Computed values

Compound & Space group & Case & Method & Remark & Result \\
\hline
Ge2TeS & Pm & - & WC & doubtful: it includes the strain energy of another functional's geometry & formation energy referenced to the R3m phases of GeTe and GeS 65.34 meV per atom \\
BaMg2PbSb & Pmm2, orthorhombic & - & PBEsol & - & density 5.791 g/cm3; mean nearest-neighbor separation 3.030 Å; unit-cell edge length a 5.087 Å; unit-cell edge length b 5.087 Å; c-axis lattice parameter 11.41 Å; average distance from Pb to its 4 nearest neighbors 2.900 Å \\
antifluorite Mg2Pb & - & (111) surface, 15.9 Å film & MACE-MPA-0 (machine-learned potential) & - & surface energy γ 0.42 J m-2 \\
PtPdGe2 & Pmn2_1, orthorhombic & (100) surface, 7.3 Å film & PBEsol & - & DOS within ~0.2 eV of E_F 0.431 states/eV per atom \\
tetragonal WSi2 & - & substitutional tin on the silicon site (SnSi), 1 in 18 & r²SCAN & doubtful: it includes the strain energy of another functional's geometry & substitution energy 2.33 eV \\
Ag3PtAu2 & C2, monoclinic & - & EAM (force field) & - & volume per atom 16.2 A^3/atom \\
W3MoTe8 & Pm & - & r²SCAN+rVV10 & - & DOS within ~0.4 eV of E_F 0.268 states/eV per atom \\
InGaAlSb2As & Pm, monoclinic & - & PBEsol & - & E_f -0.13 eV atom⁻¹ \\